Compound & Space group & Case & Method & Result & measured \\
\hline
InY8Zn2 & No. 12 & - & DFT-PBEsol & lowest optical phonon at the zone centre (negative if imaginary) 56.81 cm⁻¹ & - \\
InGa4N5 & Imm2 & P substituting for N (next to 2 Ga and 2 In), 1 in 15 & AK13 & calculated widest gap near the Fermi level 1.205 eV; calculated gap between filled and empty levels 1.205 eV & In0.20Ga0.80N (alloy, P63mc): band gap = 2.4 eV (film, 298 K, n-type, corrected for Fermi energy using interpolated electron mass, resonant Raman scattering) \\